{"compound": "thermal ALD of rhodium films on the (100) surface of rhodium from successive pulses of (η5-C5H5)Rh(CO)2, O3 and H2", "system": "doses: 10 Pa for 2 s then 100 Pa for 10 s then 100 Pa for 10 s, with 5 s purges", "method": "a mean-field microkinetic model on r2SCAN+rVV10//rev-vdW-DF2 (worse than guessing on published processes)", "remark": "this model missed its lab check; the precursor already loosens a ligand as it lands; the model has no sink for the precursor's carbon, so any that stays limits growth; saturation is unsure, as dense layers rebuild the surface; self-limited growth", "net Rh atom uptake per ALD cycle at 100 °C [atoms/nm²]": 4.0, "net Rh atom uptake per ALD cycle at 200 °C [atoms/nm²]": 6.7, "net Rh atom uptake per ALD cycle at 300 °C [atoms/nm²]": 4.5, "net Rh atom uptake per ALD cycle at 400 °C [atoms/nm²]": 3.5}